{"formula": "pyrite-type SiN₂", "case": "point defect S_{N}", "xc": "r2SCAN with HSE06 band edges", "transition level above valence band (+1/0) [eV]": 4.37, "transition level below conduction band (+1/0) [eV]": 2.36, "transition level above valence band (0/-1) [eV]": 4.42, "transition level below conduction band (0/-1) [eV]": 2.31}
{"formula": "cubic sodium sulfide", "case": "point defect Cl_{S}", "xc": "r2SCAN with HSE06 band edges", "transition level above valence band (+1/0) [eV]": 3.42, "transition level below conduction band (+1/0) [eV]": 0.11}